Task: estimate the DFT-LDA result for zinc telluride(1 0 0) surface (space group P4₂/mnm) (film thickness 11.1 Å).
Answer: ionization energy 5.52 eV
In experiments on ZnTe (cubic), the ionisation energy is 5.76 eV (298 K, photoelectric threshold).

Task: estimate the TM result for the (10-10) surface of Y3Ag2Al (space group P-3m1) (4.4 Å film).
Answer: E_vac − EF 3.10 eV

Task: estimate the r2SCAN meta-GGA result for TaMnPt₂(1 0 0) surface (space group I4/mmm) (film thickness 7.7 Å).
Answer: N(E) within ~0.2 eV of EF 0.664 states/eV per atom, spin polarisation in the vicinity of the Fermi level 4.19 % and largest local magnetic moment (spin contribution) 4.295 Bohr magnetons

Q: What does DFT (PBEsol) give for Pt₂CuAl (space group I4/mmm)?
A: The enthalpy of formation is -0.71 eV atom⁻¹.